Crystal & Space group & Functional & Smallest first-neighbour distance of bismuth [angstrom] & Maximum first-shell bond length around bismuth [angstrom] \\
\hline
Ga6SbBi5 & Cm & GGA-PBEsol & 2.728 & 2.745 \\